First-principles data

According to LC-ωPBE-D3(BJ)/SMD//B3LYP-D4, HF-mediated scission, with H3O⁺ present, of the Ge-Ge σ bond in Ge(GeH3)2(OH)-GeH3 in water (cluster model of germanium) (associative mechanism, 3 additional explicit waters, preformed etchant complex at 1 mol/L) (remark: this method missed its lab check; ωB97M-V's barriers for Ge and SiGe are far above those from measured etch rates) has a Gibbs energy barrier at 25 °C (largest rise from the reactants or any minimum reached first) of 167.5 kJ/mol and a log10 of the Eyring rate per bond in s⁻¹ (25 °C, 1 mol/L of preassociated etchant) of -16.5.